(100)-oriented GaAs surface [P42/mnm, No. 136], slab thickness = 6.9 Å | HSEsol | CBM depth below vacuum 4.1 eV; vs measured: GaAs (F-43m): electron affinity 4 eV (single crystal, (100) face, photoemission yield spectroscopy)
(110)-oriented MgSnN2 surface [I-42d, No. 122], slab thickness = 8.5 Å | r2SCAN | CBM depth below vacuum 4.3 eV
(11-20)-oriented Ga2Al2P3As surface [P3m1, No. 156], slab thickness = 9.7 Å | TASK | CBM depth below vacuum 3.4 eV
SrGaAlS4 [P4/nbm], (100) surface, 11.0 Å film | TM | CBM depth below vacuum 3.4 eV
VSe2H, neutral Se vacancy defect (Va(Se)) in a sheet, 48-atom host supercell | HISS | CBM depth below vacuum 4.6 eV
(010)-oriented Ag2Zn2TeO6 surface [C2/m, No. 12], slab thickness = 4.6 Å | mBEEF | CBM depth below vacuum 4.1 eV
paratellurite (TeO2), (100)-oriented surface, slab thickness = 9.7 Å | r2SCAN | CBM depth below vacuum 2.7 eV
cotunnite PbCl2 [Pnma], (001) surface, 10.0 Å film | r2SCAN | CBM depth below vacuum 4.2 eV
MnTa2F12, neutral F vacancy (site 6 of 6) in a sheet, 30-atom cell | HSE06 | CBM depth below vacuum 3.6 eV
LuOBr, free-standing 2D crystal | optPBE-vdW | CBM depth below vacuum 3.5 eV
MgCu2SiSSe3 [Cm], (010) surface, 7.9 Å film | HSE06 | CBM depth below vacuum 3.6 eV
(100)-oriented PrTeCl surface [P4/nmm, No. 129], slab thickness = 4.4 Å | PBEsol+U | CBM depth below vacuum 4.1 eV